{"compound": "InGaN2", "space_group": "R3m", "method": "mBJ", "harmonic average of the effective mass of holes over crystal directions [m_0]": 0.411}
{"compound": "In5C3N", "space_group": "P63mc", "method": "PET-OMat-S (machine-learned potential)", "Voigt–Reuss–Hill shear modulus [GPa]": 49.03, "Young's modulus E in the Hill approximation [GPa]": 125.2, "stiffness matrix element C11 [GPa]": 171.6, "stiffness matrix element C12 [GPa]": 77.02, "stiffness matrix element C13 [GPa]": 52.49, "stiffness matrix element C33 [GPa]": 144.3}
{"compound": "V2Se8I", "space_group": "I422", "system": "-1.5% [110] uniaxial strain", "method": "RPBE", "remark": "doubtful: the gap is so narrow that the bands may be crossed or inverted", "calculated band gap Eg [eV]": 0.08}
{"compound": "Cu2AlB2", "space_group": "Cmmm", "method": "WC", "DOS near EF (about ±0.2 eV) [states/eV per atom]": 0.295}
{"compound": "Nb2SnBaO6", "space_group": "P4/mmm", "method": "MACE-MPA-0 (machine-learned potential)", "lowest zone-center optical phonon frequency (negative if imaginary) [1/cm]": -36.51}
{"compound": "S", "space_group": "P3221", "system": "ε_biax = -0.75% in the (0001) plane", "method": "LDA", "calculated smallest direct gap [eV]": 1.881}
{"compound": "NiFe3B4", "space_group": "Pmn21", "system": "ε_biax = +0.75% in the (100) plane", "method": "PBEsol", "V/N [A^3/atom]": 7.8}
{"compound": "NiCu3", "space_group": "R-3m", "method": "MEAM (force field)", "V/N [A^3/atom]": 11.6}
{"compound": "Pb4Sb2S5Te2", "space_group": "R-3m", "system": "-2.4% uniaxial strain along [1-100]", "method": "vdW-DF-cx", "remark": "doubtful: the gap is so narrow that the bands may be inverted", "effective mass of electrons [m_0]": 0.09}
{"compound": "Ni2CdO4", "space_group": "Fd-3m", "method": "PBEsol", "formation enthalpy [eV/atom]": -0.91}
{"compound": "PdCo3", "space_group": "P-6m2", "method": "PBE", "bare c-axis plasma frequency ωp,c [eV]": 5.313, "directionally averaged resistivity–mean free path product [10⁻¹⁶ Ω m²]": 7.401, "in-plane ρ0 × λ (⊥ c) [10⁻¹⁶ Ω m²]": 6.955, "ρλ along the c-axis [10⁻¹⁶ Ω m²]": 8.491}
{"compound": "CoMnB2", "space_group": "Pmn21", "method": "PBE", "lattice parameter a [Å]": 3.021, "cell parameter along the b axis [Å]": 5.308, "lattice constant c [Å]": 4.011, "crystal density [g/cm^3]": 6.994, "nearest-neighbor distance averaged over all atoms [Å]": 1.968, "shortest Mn–X distance (X in the first shell) [Å]": 2.132}
{"compound": "PbSnSe2", "space_group": "P4/nmm", "method": "PBE0", "remark": "doubtful: the step to a band edge, which was taken from another method's bands, may not hold here", "calculated band gap Eg [eV]": 0.38}
{"compound": "Pt3Fe5", "space_group": "Im-3m", "method": "AM05", "magnetic moment [Bohr magnetons per atom]": 1.98}
{"compound": "HfSeTe", "system": "two-dimensional structure, biaxial in-plane strain ε = +2.4%", "method": "PET-OMAD-S (machine-learned potential)", "lowest zone-center optical phonon frequency (negative if imaginary) [1/cm]": 86.43}
{"compound": "NaSn2AsBr2", "space_group": "P-6m2", "method": "PBEsol", "remark": "without LO-TO splitting", "ω_max(Γ) [1/cm]": 175}